At the GFN1-xTB (tight binding) level, Al₂GaIn₃P₆ (P3m1, No. 156) shows a lowest zone-center optical phonon frequency (negative if imaginary) of 34.38 1/cm. According to MACE-MPA-0 (machine-learned potential), ZrS (P6₃/mmc, No. 194) has a lowest zone-center optical phonon frequency (negative if imaginary) of 150.3 1/cm. At the PET-OMAD-S (machine-learned potential) level, Ba2LaNbO6 (C2/m) (-2.4% biaxial strain in the (001) plane) shows a lowest zone-center optical phonon frequency (negative if imaginary) of 102.3 1/cm. At the r2SCAN meta-GGA level, InCu₂LaO₄ (C2/m, No. 12) (biaxial ε∥ = +2%, (001) plane) shows a lowest zone-center optical phonon frequency (negative if imaginary) of 70.69 1/cm. At the optB88-vdW level, B₂NP (P6̄m2, No. 187) shows a lowest zone-center optical phonon frequency (negative if imaginary) of -225.2 1/cm. According to DFT (PBEsol), SnTiPb₂O₆ (P4/mmm, No. 123) has a lowest zone-center optical phonon frequency (negative if imaginary) of -169.9 1/cm and a direction-averaged optical dielectric constant of 7.219. At the MACE-MPA-0 (machine-learned potential) level, Pb₄Sn₃Si₃ (Cm, No. 8) shows a lowest zone-center optical phonon frequency (negative if imaginary) of 18.01 1/cm. According to DFT (PBE), Na₄Cl₃Br (I4/mmm, No. 139) (biaxial ε∥ = -0.75%, (100) plane) has a lowest zone-center optical phonon frequency (negative if imaginary) of 70.27 1/cm, a direction-averaged optical dielectric constant of 2.580 and an isotropically averaged refractive index n(λ → ∞) of 1.606. According to SevenNet-l3i5 (machine-learned potential), NbTlCs₄Br₁₂ (R3̄m, No. 166) has a lowest zone-center optical phonon frequency (negative if imaginary) of 16.76 1/cm. At the Stillinger-Weber (force field) level, HgZnS₂ (P4̄m2, No. 115) shows a lowest zone-center optical phonon frequency (negative if imaginary) of 93.65 1/cm. At the GFN1-xTB (tight binding) level, SnSi₃ (R3m, No. 160) shows a lowest zone-center optical phonon frequency (negative if imaginary) of 57.04 1/cm. At the r2SCAN meta-GGA level, C7Si5 (C2) shows a lowest zone-center optical phonon frequency (negative if imaginary) of 291.2 1/cm. According to DFT (PBEsol), AlGaIn₂P₄ (P4̄m2, No. 115) has a lowest zone-center optical phonon frequency (negative if imaginary) of 61.72 1/cm. According to PET-OMAD-S (machine-learned potential), L12 SnPd₃ has a lowest zone-center optical phonon frequency (negative if imaginary) of 114.0 1/cm. According to PET-OMAD-S (machine-learned potential), SnGaIr₂ (P6̄m2, No. 187) has a lowest zone-center optical phonon frequency (negative if imaginary) of 114.3 1/cm. At the PET-OMat-S (machine-learned potential) level, WSiC₂ (P6₃mc, No. 186) shows a lowest zone-center optical phonon frequency (negative if imaginary) of 57.34 1/cm. According to PET-OMat-S (machine-learned potential), hcp Re has a lowest zone-center optical phonon frequency (negative if imaginary) of 102.9 1/cm. At the SevenNet-0 (machine-learned potential) level, MgPbSSe (R3m) shows a lowest zone-center optical phonon frequency (negative if imaginary) of 64.68 1/cm. According to GFN1-xTB (tight binding), wurtzite AlAs has a lowest zone-center optical phonon frequency (negative if imaginary) of 38.24 1/cm. According to r2SCAN meta-GGA, BiAgLi₂ (Cmcm, No. 63) (remark: doubtful) has a lowest zone-center optical phonon frequency (negative if imaginary) of 19.55 1/cm. According to PET-MAD-S 1.6 (machine-learned potential), Sn₄Se₅S₃ (Cm, No. 8) has a lowest zone-center optical phonon frequency (negative if imaginary) of 55.49 1/cm. According to DFT (PBE), hcp Co (P6₃/mmc, No. 194) has a lowest zone-center optical phonon frequency (negative if imaginary) of 152.7 1/cm. At the DFT (PBE) level, beta-Ga₂O₃ shows a lowest zone-center optical phonon frequency (negative if imaginary) of 104.0 1/cm. At the DFT (PBEsol) level, perovskite-type NbRbO₃ (Amm2, No. 38) (uniaxial strain ε = +2.4% along [001]) shows a lowest zone-center optical phonon frequency (negative if imaginary) of 137.0 1/cm, a direction-averaged optical dielectric constant of 5.095 and an isotropically averaged refractive index n(λ → ∞) of 2.257.